First-principles data

RhBi on O-terminated diamond(110)
functional: r2SCAN with HSE06 band edges
remark: this method failed its lab check
electron barrier: 4.10 eV
hole barrier: 1.20 eV

Ag3Sn on AlGaN2(10-10)
functional: r2SCAN with HSE06 band edges
remark: this method failed its lab check
electron barrier: 2.12 eV
hole barrier: 2.06 eV

c-BN(110)–V₅Si₃ interface
functional: r2SCAN with HSE06 band edges
remark: this method failed its lab check
electron barrier: 2.95 eV
hole barrier: 2.83 eV

AlGaN₂(0001)–LaPt₂ interface
functional: r2SCAN with HSE06 band edges
remark: this method failed its lab check
electron barrier: 1.96 eV
hole barrier: 2.23 eV

TaNi2 on AlN(0001)
functional: r2SCAN with HSE06 band edges
remark: this method failed its lab check
electron barrier: 2.79 eV
hole barrier: 2.82 eV

6H-SiC(000-1)–NbAu₂ interface
functional: r2SCAN with HSE06 band edges
remark: this method failed its lab check
electron barrier: 1.82 eV
hole barrier: 1.09 eV

CuAu(101) bonded to rock salt-structured NaCl(110)
functional: r2SCAN+rVV10 with HSE06 band edges
electron barrier: 3.05 eV

InP(001)–Ta interface
functional: r2SCAN with HSE06 band edges
remark: this method failed a lab check: a barrier's change between two contacts on one III–V crystal; this method failed a lab check: a barrier's change between two nitrides or other such compounds on Si or Ge
electron barrier: 0.35 eV
hole barrier: 0.99 eV